DFT results

- CGe$_5$ (I$\bar{4}$m2), Ga$_{\mathrm{C}}$ center, substituted fraction x = 1/5: LDA N(E) within ~0.4 eV of E$_F$ 0.142 states/eV per atom
- C$_2$TaV (I4$_1$/amd): WC N(E) within ~0.4 eV of E$_F$ 0.501 states/eV per atom
- Cs2HgGeCl6 (Amm2), neutral Cl vacancy (next to 1 Ge and 1 Hg), 30-atom cell: PBE+D3(BJ) N(E) within ~0.4 eV of E$_F$ 0.055 states/eV per atom
- CNb$_2$Sn MAX phase, O$_{\mathrm{C}}$ center, 25% O substitution: PBE+SOC N(E) within ~0.4 eV of E$_F$ 0.514 states/eV per atom
- CSi$_5$ (P3m1), As$_{\mathrm{Si}}$ center (site 2 of 5), substituted fraction x = 1/20: GFN1-xTB (tight binding) N(E) within ~0.4 eV of E$_F$ 0.182 states/eV per atom
- ClGe$_2$PZr$_2$ (P4mm), Cl$_{\mathrm{P}}^{0}$ center, calculated in a cell of 24 atoms: GGA-PBE (remark: doubtful) N(E) within ~0.4 eV of E$_F$ 0.352 states/eV per atom
- ordered Be$_5$Hf$_{0.5}$Zr$_{0.5}$ (P6/mmm), Va$_{\mathrm{Be}}^{0}$ center (site 3 of 3), calculated in a cell of 36 atoms: GGA-PBE N(E) within ~0.4 eV of E$_F$ 0.300 states/eV per atom
- Hf3TaTi4Si8 (Pm): PW91 N(E) within ~0.4 eV of E$_F$ 0.387 states/eV per atom